Simulation summary

[r²SCAN+rVV10] T-phase (P42/nmc) ZrO2 (110) film with 6 layers of metal ions and vacuum on both sides, indexed on a 3.6 × 3.6 × 5.2 Å cell, with 1 HCl taken up on each face per 26 Å² cell (remark: not checked against measurements; it may have no barrier to the lower form; sensitive to the arrangement of H; only metastable): mean bond length of Cl bound to 2 cations (at the face with the higher vacuum level) = 2.70 Å, mean Bader charge of Cl bound to 2 cations (at the face with the higher vacuum level) = -0.70 e, mean bond length of O bound to 2 cations (at the face with the higher vacuum level) = 1.98 Å, mean Bader charge of O bound to 2 cations (at the face with the higher vacuum level) = -1.20 e, mean bond length of O bound to 4 cations (at the face with the higher vacuum level) = 2.27 Å, mean Bader charge of O bound to 4 cations (at the face with the higher vacuum level) = -1.38 e